Computed values

We ran DFT (PBEsol) on a neutral P-on-Ru antisite defect in YbRu2P2 [No. 139] (periodic cell with 25 atoms) and found that its density of states within about 0.4 eV of the Fermi energy is 1.873 states/eV per atom. When the (110) surface of Ba4AuAg2 [C2/m] (13.8 Å film) is calculated with HSEsol, the theoretical band gap E_g is 0.00 eV. We ran DFT-LDA on IrP2 (010) [No. 14] (14.5 Å thin film) (remark: doubtful: it includes the strain energy of another functional's geometry) and found that its surface energy γ is 2.10 J/m². When Zr3VMo2Ge4 [Amm2] is calculated with r2SCAN meta-GGA, the average distance from Zr to its 6 nearest neighbors is 2.776 Å. We ran RS-DDH on Ga substituting for Mg (site 1 of 2) in Mg3MoN4 [Pmn21] (1 in 12) and found that its theoretical max. energy gap near E_F is 3.467 eV, its cell spin magnetic moment is 1 μB and its highest spin magnetic moment among all atomic sites is 0.278 μB. We ran r2SCAN meta-GGA on Sn3Cu2Ag [No. 167] and found that its cell volume per atom is 20.2 Å³ per atom. We ran r2SCAN+D3(BJ)-ATM on Hf3Pd5 (110) [No. 123] (12.0 Å thin film) and found that its theoretical band gap E_g is 0.00 eV. When Ir2Co8NiPt [No. 5] is calculated with r2SCAN meta-GGA (remark: doubtful: it includes the strain energy of another functional's geometry), the formation enthalpy is 0.01 eV per atom.